Computed values

cubic Lu2Ta2O7 (Fd-3m, No. 227), (111) slab, terminated by 3 O over LuTa3 and, on the other side, terminated by 3 O over O by r2SCAN meta-GGA -> half the trace of the mean surface stress tensor (tensile positive) 3.0 N/m
orthorhombic Tl2PbCu(NO2)6 (Fmmm, No. 69), (001) slab, terminated by N over 2 O and, on the other side, terminated by 2 O over PbCuN4O4 by r2SCAN meta-GGA -> half the trace of the mean surface stress tensor (tensile positive) 0.3 N/m
cubic Cs2RbBiF6 (Fm-3m, No. 225), (100) slab, terminated by RbBiF4 over F and, on the other side, terminated by F over 2 Cs by r2SCAN meta-GGA -> half the trace of the mean surface stress tensor (tensile positive) 0.5 N/m
cubic Ag3BiO4 (P-43n, No. 218), (111) slab, terminated by half a plane of Bi over O and, on the other side, terminated by half a plane of Bi over 3 O by r2SCAN meta-GGA -> half the trace of the mean surface stress tensor (tensile positive) 0.6 N/m
monoclinic Li(O2)4 (P2/m, No. 10), (011) slab, terminated by O over O, O and Li and, on the other side, terminated by O over O, O, O, O and Li by r2SCAN+rVV10 -> half the trace of the mean surface stress tensor (tensile positive) 0.1 N/m